Simulation summary

Within r2SCAN molecular dynamics, the recoil ejection of OH from the surface of a-SiO2 surface at a free OH coverage of 1.4 per nm² (kick along the outward normal to the group OH as a whole, which has 1 O-Si bond to the surface and whose O lies 0.11 Å below the highest atom, 1.45 nm² cell at 0 K) (remark: not checked against measurements; a learned potential made the glass) is found to have an estimated kinetic energy of outward center-of-mass motion of escaped OH for a recoil of 8.042 eV of 0.02 eV and an estimated kinetic energy of outward center-of-mass motion of escaped OH for a recoil of 8.484 eV of 0.74 eV.